Computed values

Q: What does r2SCAN give for Mg5CuAu6 intermetallic [Immm, #71]?
A: The K_0 is 99 GPa.